Calculated properties

Compound	Space group	Case	Functional	Remark	Result
amorphous Ta2O5 with 4.7 OH groups/nm²	-	surface O atom (bonded to Ta; accepting an H bond from N; 0.4 Å below the adsorbate-free surface's top heavy atom) beside the adsorbed product of the step O-Zr(NMe2)3* + H2O → O-Zr(NMe2)2(OH)* + HNMe2 (earlier: Zr(NMe2)4 binds at O-H and loses NMe2 as HNMe2), coverage 0.79 per nm²	PBEsol ΔSCF on r2SCAN+rVV10 geometries	its lab check passed, but had no case like this; one small patch, and a learned potential made the glass; the surface is metastable, as it has a lower form; one NMe2 had taken a further hydrogen beforehand, which the equation doesn't show; the product may have lower forms	EB(O 1s) (adsorbate-free surface E_vac = 0, calibrated to one experimental line) 534.48 eV; O 1s core-level shift with respect to the substrate line -0.86 eV
free monolayer of h-BN	-	one impact of a neutral 25 eV H atom, incident along the normal, on a line that passes 0.71 Å from B at the top and 0.73 Å from N at the top, slab at 0 K, depths below the host's highest atom, negative above it	r2SCAN molecular dynamics	one trajectory, not a mean	projectile dNN (t = 5.3 fs) 0.81 angstrom; projectile dNN (t = 6.4 fs) 1.27 angstrom; projectile dNN (t = 7.4 fs) 1.84 angstrom; projectile dNN (t = 8.4 fs) 2.44 angstrom; projectile dNN (t = 9.4 fs) 3.03 angstrom
CH2CH(CH2)NC(CH3)NC(CH2)CH2 on the Al-terminated (100) surface of NiAl	-	-	r2SCAN+rVV10//rev-vdW-DF2	the same calculation in rev-vdW-DF2 missed its lab check	formation energy referenced to gas-phase CH4, NH3 and H2 5.28 eV
Si–N bond rupture upon H3PO4 attack on the silicon nitride model compound Si(OH)3-NHSi(OH)3 in aqueous media	-	3 further explicit waters, etchant at 1 mol/L, associative path	ωB97M-V/SMD//B3LYP-D4	this method missed its lab check	electronic energy of intermediate 1 (adduct) referenced to the infinitely separated reactants -72.4 kJ/mol; ΔE_elec of the H-transfer transition state TS2 vs. separated reactants -60.6 kJ/mol; electronic energy of the second reaction intermediate (adduct) measured from the reactants at infinite separation -69.0 kJ/mol; electronic energy of TS3 (Si–N bond cleavage and H transfer) relative to separated reactants -50.4 kJ/mol
the reaction SiH3SiH2* → SiH3* + SiH2* on Si-terminated Mo3Si(110) precovered with 5.9 O per nm²	-	1.35 nm² cell	r2SCAN+rVV10//rev-vdW-DF2	the same calculation in rev-vdW-DF2 missed its lab check on clean surfaces' barriers; the layer rearranges into a higher form than its reference, and a lower one may exist; an adsorbate has partly split	Ea from the adsorbed reactant 0.40 eV
gas-phase ion-pair formation e⁻ + Pd(NH2)(acac) → Pd(NH2)⁺ + acac⁻ + e⁻	-	acac: acetylacetonato	r2SCAN-D4//ωB97X-D3(BJ)	not checked against measurements	thermodynamic threshold energy at 0 K 8.30 eV
non-crystalline InGaZnO4	-	Zn atom (neighbours O at 1.83, 1.86 and 1.97 Å; nearest metal Zn at 2.76 Å; 3.94 Å from the defect) at interstitial H (charge +1; as a hydroxyl; nearest metals Zn at 2.6 Å, In at 2.6 Å, Ga at 2.6 Å, In at 2.7 Å and Zn at 2.8 Å)	r2SCAN ΔSCF	not checked against measurements; a learned potential made the glass; includes a lasting rearrangement of the glass; without the cell's charged background, about 0.2 eV higher per unit of positive charge	EB(Zn 2p) − ⟨EB(Zn 2p, defect-free film)⟩ 0.66 eV
a single W adatom at an A step (with a square microfacet) of Ir(111)	-	-	transition-state theory on PBEsol with r2SCAN+rVV10's prefactor	the same calculation in r2SCAN+rVV10 missed its lab check on barriers	jump rate per path over the step edge to the lower terrace at 25 °C 1e-09 s⁻¹; jump rate per path over the step edge to the lower terrace at 100 °C 2.1e-05 s⁻¹; jump rate per path over the step edge to the lower terrace at 250 °C 1.8 s⁻¹; jump rate per path over the step edge to the lower terrace at 400 °C 940 s⁻¹
amorphous Ga-Zn mixed oxide with a molar Ga-to-Zn ratio of 1:2	-	Ga atom (neighbours O at 1.84, 1.86 and 1.87 Å; H at 1.66 Å; nearest metal Zn at 2.71 Å; 1.66 Å from the defect) at an O vacancy holding one H (charge +1; as H on metal; the missing O was bonded to 1 Ga and 2 Zn; nearest metals Ga at 1.7 Å, Zn at 1.9 Å, Zn at 3.3 Å, Zn at 3.3 Å and Ga at 3.3 Å)	r²SCAN	such values missed their lab check; a learned potential made the glass	⁷¹Ga quadrupolar coupling constant C_Q -16.5 MHz; asymmetry parameter η of the electric field gradient tensor 0.83
a-SiO2 with 4.1 F atoms/nm²	-	etch step (*O)2SiF2 + NF3(g) → (*O)SiF3 + *ONF2 (NF3 breaking the Si-O back bond), at the Si that starts bonded to F at 1.56, F at 1.58, O at 1.60 and O at 1.61 Å, whose 1.61 Å bond breaks, 1.45 nm² cell	HSE06-D3(BJ)//r2SCAN+rVV10	its electronic state is in doubt; one edge is a state of the slab's back; one patch of a glass that a learned potential made; one site of one small amorphous model; the surface is metastable, as it has a lower form	calculated band gap of the thin slab at the transition state, including surface states 1.02 eV
ZrSiO4	I41/amd	N on O's site next to Y on Zr's site, charge 0, spin 1, about Cs symmetry, nucleus: O with 1 Si at 1.60 Å and 2 Zr at 2.14 to 2.28 Å, 2.7 Å from the atom with the most spin, mean of 2 alike	HSE06	-	isotropic ¹⁷O hyperfine constant A_iso -1.92 MHz; anisotropic ¹⁷O hyperfine coupling constant b (A∥ = a + 2b) -2.92 MHz; Voronoi spin population of the atom 0.031 electrons; l = 0 projected spin population in the atom's PAW sphere 0.001 electrons; local p-channel spin population (PAW-sphere projection) 0.028 electrons
amorphous SiO2 on amorphous InGaZnO4	-	O atom (bonded to 1 H at 0.97 Å, 1 Ga at 1.89 Å and 1 In at 2.22 Å; bonded to the added H; 6.3 Å into the amorphous InGaZnO4 from the interface) at C on O's site with added H (charge +7; 4.5 Å into the amorphous InGaZnO4 from the interface) in a stack	PBEsol ΔSCF on HSE06 geometries	atoms' shifts narrowly missed their lab check; one small model of the interface; includes a wider rearrangement of the stack; an unsure alignment; atoms move off their sites	ΔBE (O 1s, same atom, with defect minus without) 1.65 eV; initial-state contribution to the O 1s core-level shift relative to the same atom without the defect 1.16 eV; final-state component of the O 1s CLS vs. the same atom in the defect-free cell 0.49 eV
amorphous Ga-Zn mixed oxide with a molar Ga-to-Zn ratio of 2:1	-	O atom (bonded to 3 Ga; 3.37 Å from the defect) at interstitial H (charge -1; as a hydroxyl; nearest metals Ga at 2.4 Å, Zn at 2.7 Å, Ga at 2.7 Å, Ga at 3.0 Å and Zn at 3.1 Å)	LAK on r2SCAN geometries	such values missed their lab check; a learned potential made the glass; metals trap two of the electrons	NQCC C_Q for ¹⁷O 5.34 MHz
gas-phase dissociation PMe2(NiPr2) → PMe(NiPr2) + CH3	-	-	B2GP-PLYP-D3(BJ)//ωB97X-D3(BJ)	not checked against measurements	bond dissociation energy at 0 K 2.91 eV
amorphous In-Zn mixed oxide with a molar In-to-Zn ratio of 1:2	-	O atom (neighbours Zn at 1.83 Å (which has 3 O), Zn at 2.07 Å (4 O), Zn at 2.08 Å (4 O), Zn at 2.09 Å (4 O); 2.38 Å from the defect) at an O vacancy (charge +2; the missing O was bonded to 1 In and 3 Zn; nearest metals Zn at 2.1 Å, Zn at 2.3 Å, In at 2.6 Å, Zn at 2.9 Å and Zn at 2.9 Å)	r2SCAN with half a core hole	such values missed their lab check; a learned potential made the glass	change in oxygen K-edge X-ray absorption onset energy from that of the same atom without the defect -0.63 eV; centre-of-gravity shift of the O K-edge absorption spectrum with respect to the same atom in the defect-free cell -0.62 eV
two-step thermal ALD cycle (Ni(EtCp)2 / SiH2I2) depositing NiSi2 on Si-terminated NiSi2(111)	-	doses: 10 Pa for 2 s then 100 Pa for 10 s, with 5 s purges	a mean-field microkinetic model on RPBE//rev-vdW-DF2 (worse than guessing on published processes)	this model missed its lab check; growth from the precursor alone may be false; the model has no sink for the precursor's carbon, so any that stays limits growth; saturation is unsure, as dense layers rebuild the surface; no growth of NiSi2; that may be false, as this functional puts deposition too far uphill	net GPC (Ni, 400 °C) 0.00 atoms/nm²; net GPC (Si, 400 °C) 0.00 atoms/nm²
HZO (HfZrO4)	Pc	Ta–F defect pair (Ta_Hf–F_O), an ordered alloy, in its lowest form at each charge	DD-r2SCAN	the pair may not be bound; the supercell may bias an open shell's anisotropy; not checked against measurements	lowest principal value of the elastic dipole tensor for q = +1, EF = E_VBM (positive = expansive) -5.8 eV; middle eigenvalue of the elastic dipole tensor, charge state +1, EF at the valence band maximum (positive for lattice expansion) 0.2 eV; P1 in the +1 charge state for EF = Ev (elastic dipole principal values ordered P1 ≥ P2 ≥ P3, positive for dilatation of the crystal) 1.1 eV
aluminum phosphide (AlP)	F-43m	interstitial zinc at the 30° Shockley partial with an aluminum core, Burgers vector 1/6⟨112⟩, line along ⟨110⟩, glide plane (111), core structure: glide set, with its core atoms paired along the line, one defect per 15.5 Å of line	r²SCAN	-	nearest-neighbor distance of Zn at the dislocation core, charge state +2 2.56 angstrom; Löwdin atomic charge of Zn at the dislocation core (defect charge state +2) 1.27 e; separation between the most favourable binding site and the centre of the dislocation core in charge state +2 0.7 angstrom; excess Voronoi volume of its most stable site in the clean dislocation core, for charge state +2 3.3 %
alpha-quartz germanium dioxide	P3121	Ge-site Ti, charge +1, spin 1/2, about C1 symmetry, nucleus: Ge with 4 O at 1.71 to 1.85 Å, 1.85 Å from the atom with the most spin	DD-PBE0 on HSE06 geometries	a lower, rearranged state exists	⁷³Ge NQCC (eQV_zz/h) -65.0 MHz; Voronoi spin population of the atom -0.009 electrons
MgO	Fm-3m	interstitial P, charge -1, no free-carrier scattering	r2SCAN + T-matrix and Boltzmann transport	this method missed its lab check on dopants that give free carriers; the defect's scattering is probably a little low	phonon thermal conductivity at 300 K and a defect density of 1 × 10¹⁷ cm⁻³ 53.7 W/m-K; κ_lat(300 K) at a defect concentration of 1×10¹⁸ cm⁻³ 53.2 W/m-K; lattice thermal conductivity at 300 K for a defect concentration of 1 × 10¹⁹ cm⁻³ 49.0 W/m-K; lattice thermal conductivity at 300 K for a defect concentration of 1 × 10²⁰ cm⁻³ 31.0 W/m-K; phonon heat conductivity for 1 × 10²¹ defects per cubic centimeter at 300 K 11.3 W/m-K
the gas-phase dissociation As(NH2)(OtBu)2 → As(OtBu)2 + NH2	-	-	ωB97M-V//ωB97X-D3(BJ)	not checked against measurements	bond dissociation energy at 0 K 3.10 eV
zero-bias junction of FE ZrO2(001) (Pca2_1) with C-terminated TaC(111) on both sides	-	8 cation planes thick, rock-salt TaC strained to fit the film, abrupt single-domain model, polarization counted from cubic fluorite	LDA on r2SCAN+rVV10 geometries	the same calculation in HSE06 missed its lab check; an electrode reconstructed	electron Schottky barrier height with polarization pointing toward the interface 1.97 eV; hole Schottky barrier height with polarization pointing toward the interface 1.89 eV
RuCl2(CO)3 on Cl-precovered (5.1 Cl/nm²) Ru/Si-terminated CsCl-type RuSi(110)	-	0.97 nm² cell	rev-vdW-DF2	this method missed its lab check on clean surfaces; the surface itself rearranges; an adsorbed state may be short-lived	adsorption energy (negative values indicate binding) -2.06 eV; change in adsorption energy relative to the clean surface (positive = weaker binding) 1.09 eV
amorphous In-Zn oxide (In:Zn = 1:3)	-	Zn atom (bonded to 4 O; 2.35 Å from the defect) at interstitial H (charge +1; as a hydroxyl; nearest metals Zn at 2.4 Å, Zn at 2.4 Å, Zn at 2.6 Å, Zn at 2.6 Å and In at 2.6 Å)	r²SCAN	not checked against measurements; a learned potential made the glass; without the cell's charged background, about 0.2 eV higher per unit of positive charge; with the core hole its sign may differ	initial-state Zn 1s core-level binding energy shift relative to the Zn average in the defect-free film 0.40 eV; change in the atom's initial-state Zn 1s binding energy on introducing the defect 0.14 eV